Computed values

GGA-PBEsol run on AlAu₂ (space group Fm-3m, #225), (110) facet, 8.5 Å thick layer finished: electronic DOS in a window of about ±0.2 eV centered on the Fermi energy = 0.346 states/eV per atom
LDA run on scandium sesquisulfide (space group P-3m1, #164), 2D slab, 3 ML finished: CBM effective mass = 0.84 m_0
r2SCAN+rVV10 run on TlSe-type GaInTe₂, (100) facet, 12.4 Å thick layer finished: EA = 4.79 eV
HSE run on SrZnGa2Sn (space group Imm2), (100) surface, 6.7 Å film (remark: doubtful) finished: electronic DOS in a window of about ±0.2 eV centered on the Fermi energy = 0.420 states/eV per atom